hafnium dioxide, primary O recoil, baddeleyite structure, monoclinic, a < b < c, β = 99°, Hf coordination 3, 192 atoms at 0 K, recoil vector about 3° from [-100], angle to nearest bond 59°, passing the Hf atom 3.4 Å ahead at a distance of 1.0 Å
functional: r2SCAN molecular dynamics
remark: this method missed its lab check in oxides; the pseudopotentials are a few % off in the closest collision; from the kinematics of one head-on collision with a free atom
minimum H ion energy to give the threshold recoil (for any lasting damage): 184 eV
minimum He ion energy to give the threshold recoil (for any lasting damage): 64.0 eV
minimum B ion energy to give the threshold recoil (for any lasting damage): 42.6 eV
minimum F ion energy to give the threshold recoil (for any lasting damage): 41.3 eV
minimum Ar ion energy to give the threshold recoil (for any lasting damage): 50.2 eV
minimum As ion energy to give the threshold recoil (for any lasting damage): 70.7 eV